Computed values

Compound & Symmetry & Case & Method & Elastic Debye temperature [K] \\
\hline
Fe$_{2}$Mn$_{2}$NbTa & Imm2, #44 & 1/1 superlattice & PET-OMat-S (machine-learned potential) & 368.0 \\
Co$_{3}$Ge$_{2}$RuSi$_{2}$Y$_{2}$ & Pmm2, #25 & 1/1 superlattice & PET-OMat-S (machine-learned potential) & 427.6 \\
MoPt2-type VPt2 & Immm & - & DFT-r2SCAN & 367.4 \\
C$_{2}$HfN$_{2}$TaTi$_{2}$ & Cm, #8 & 1/1 superlattice & PET-OMAD-S (machine-learned potential) & 615.7 \\
LaPdAlGa & Amm2 & 1 + 1 superlattice & PET-MAD-S 1.6 (machine-learned potential) & 232.6 \\
Al$_{2}$CrMnV$_{4}$ & P-4m2, #115 & 1/1 superlattice & PET-OMat-S (machine-learned potential) & 430.8 \\
BCCoSc & Pmm2, #25 & 1/1 superlattice & DFT-r2SCAN & 555.2 \\
Cd$_{3}$Se$_{2}$Te$_{4}$Zn$_{3}$ & Pm, #6 & - & PET-MAD-S 1.6 (machine-learned potential) & 195.9 \\